Simulation summary

When $\mathrm{O_{C}}$ in monoclinic B$_{4}$C (space group Cm) (Wyckoff 2a site, 4-fold coordinated by B, mean neighbour distance 1.56 Å) is calculated with HSE06, the closest oxygen–boron distance, charge state +2 is 1.52 Å, the Δr(O) from the lattice site, q = +2 is 0.24 Å, the closest oxygen–boron distance, charge state 0 is 1.43 Å and the Δr(O) from the lattice site, q = 0 is 0.67 Å.

We ran r2SCAN+rVV10 on $\mathrm{O_{N}}$ in h-BN and found that its closest oxygen–boron distance, charge state 0 is 1.45 Å, its Δr(O) from the lattice site, q = 0 is 0.17 Å, its closest oxygen–boron distance, charge state -1 is 1.42 Å and its Δr(O) from the lattice site, q = -1 is 0.34 Å.